We ran HSE06 on a neutral vacant O site in BiScBa₂O₆ (#148) (30-atom cell) and found that its calculated widest gap near the Fermi level is 2.530 eV and its calculated gap between filled and empty levels is 2.530 eV.
We ran HSE06 on Au substituting for Cu in AgCu2PS4 (Pmn21) (1 in 8) and found that its calculated widest gap near the Fermi level is 2.559 eV and its calculated gap between filled and empty levels is 2.559 eV.
When Ga substituting for Zn in La3Pd4Zn4 (C2/m) (1 in 12) is calculated with r2SCAN, the density of states within about 0.4 eV of the Fermi level is 0.524 states/eV per atom.
We ran HSE06 on the (010) surface of In2Ga2P3As (Cm) (8.1 Å film) and found that its mean distance to the nearest neighbour is 2.399 Å, its distance between the film's outermost nuclei is 6.654 Å and its shortest distance between two atoms is 2.303 Å.
When Ru substituting for Fe in FeCoNi4 (P3m1) (25% Ru) is calculated with r2SCAN, the density of states within about 0.4 eV of the Fermi level is 1.054 states/eV per atom, the spin polarisation near the Fermi level is -68.89 %, the net spin moment of the cell is 28.77 μB and the largest spin moment on one atom is 2.893 μB.
We ran optB88-vdW on Ti substituting for Mn in NiMnF₆ (#148) (1 in 4) and found that its substitution energy is -5.44 eV.
We ran N12 on a neutral In-on-Sb antisite (next to 1 Al and 3 In) in In3Al2AsSb4 (C2) (30-atom cell) and found that its calculated gap between filled and empty levels is 0.000 eV.
We ran HSE06 on Pd₈SbSe₂ (#12) (remark: doubtful: it includes the strain energy of another functional's geometry) and found that its energy of formation is -0.41 eV/atom.
We ran BEEF-vdW on Ca substituting for Sn in 2H-SnS2 (P-3m1) (1 in 9) (remark: doubtful: the cells may be in different spin or electronic states, so their differences needn't come from the stated change) and found that its calculated widest gap near the Fermi level is 1.314 eV. Experimentally, undoped SnS2 (P-3m1) has a band gap of 2.31 eV.
We ran r2SCAN on the (001) surface of VTiN (#14) (8.6 Å film) and found that its work function is 3.23 eV.
When the (100) surface of IrTi₂ (#139) (6.1 Å film) is calculated with r2SCAN, the density of states within about 0.2 eV of the Fermi level is 1.015 states/eV per atom.
When Al₈CuRh₂ (#12) is calculated with PBEsol, the lowest optical phonon at the zone centre (negative if imaginary) is 94.37 cm⁻¹.
When the (010) surface of Ni₃Si₄ (#12) (3.6 Å film) is calculated with PBEsol, the work function is 4.87 eV.
We ran PBEsol on the (010) surface of AgInSe2 (Pna21) (17.1 Å film) and found that its surface energy is 0.30 J/m2.
We ran rev-vdW-DF2 on the (112̄0) surface of Hf₂CSb (#166) (8.5 Å film) and found that its density of states within about 0.2 eV of the Fermi level is 0.495 states/eV per atom.
We ran HSE06 on a neutral vacant Ca site in AuPd₃Ca₂ (#166) (24-atom cell) and found that its density of states within about 0.4 eV of the Fermi level is 0.303 states/eV per atom.